*SiH2F2 → *SiH2F + *F over Ru(0001) by rev-vdW-DF2 (remark: this method missed its lab check; the path may rise further; it probably has a faster way to split; only an estimate, as no saddle converged; a reactant or product has no intact minimum) -> transition-state energy referenced to the vapour-phase reactant -0.16 eV